Hf1 Mg1 O5 Si1 (Cc), P = 4 GPa
functional: r²SCAN
atomic volume: 11.8 Å3/atom

Pt3 S2 Se4 (P3m1)
functional: optB88-vdW
remark: without LO-TO splitting
highest Γ-point phonon frequency: 305 1/cm

tetragonal strontium tungsten oxide, +1.6% [110] uniaxial strain
functional: PBEsol
min. optical phonon freq. at Γ (imag. as negative): 70.46 1/cm
average electronic part of the relative permittivity: 3.614
directionally averaged long-wavelength refractive index: 1.901
measured: unstrained SrWO4 (I41/a): refractive index = 1.8618 (at 589 nm, in the basal plane)

Au2 Cs3 I1 (Immm)
functional: LDA
remark: without LO-TO splitting
highest Γ-point phonon frequency: 110 1/cm